First-principles data

GGA-PBE gives CeRu2Si2 [I4/mmm] (under biaxial strain of -2% in the (100) plane) a density of states N(E) averaged over approximately E<sub>F</sub> ± 0.2 eV of 1.073 states/eV per atom and a largest single-site spin moment (m<sub>max</sub>) of 0.000 μB.

GGA-PBE predicts that In2GaP2Sb [I4mm] (remark: doubtful) has a density of states N(E) averaged over approximately E<sub>F</sub> ± 0.2 eV of 0.544 states/eV per atom.

r²SCAN gives cubic TiCo [Pm-3m, #221] (biaxially strained by -4.5% in the (001) plane) (remark: doubtful) a density of states N(E) averaged over approximately E<sub>F</sub> ± 0.2 eV of 1.298 states/eV per atom, a mean magnitude of the group velocity on the Fermi surface of 2.876 10⁵ m/s, an energy relative to the unstrained structure of 161.7 meV/atom and a mean biaxial stress (tension positive) of -2.602 GPa.

r2SCAN+rVV10 predicts that trigonal NbMoSSe<sub>3</sub> [P3m1, #156] has a density of states N(E) averaged over approximately E<sub>F</sub> ± 0.2 eV of 0.440 states/eV per atom.